DFT results

Within PBEsol, Cd3MgSe3Te [P3m1] is found to have a computed band gap of 0.26 eV.
In3NaP2Se2 [P-4m2] was studied in HSE06, where its computed band gap equals 1.61 eV.
Ta2ZrHfSe8 [C2/m] was studied in r2SCAN+D3(BJ), where its computed band gap equals 0.00 eV.
RuCoAl [Cmcm] (+1.6% biaxial strain in the (001) plane) was studied in LDA, where its computed band gap equals 0.00 eV.
Pt4Te4SSe3 [Cm] was studied in rVV10, where its computed band gap equals 0.00 eV.
Zn4Ti2La [I4/mmm] was studied in SOGGA, where its computed band gap equals 0.00 eV.
Within vdW-DF-cx, Hg3Cd3S2Se4 [P-3m1] (on the lattice of Cd3Sn3S2Se4) is found to have a computed band gap of 0.00 eV.
Within HSEsol, Sn2GeSi [C2] is found to have a computed band gap of 0.37 eV.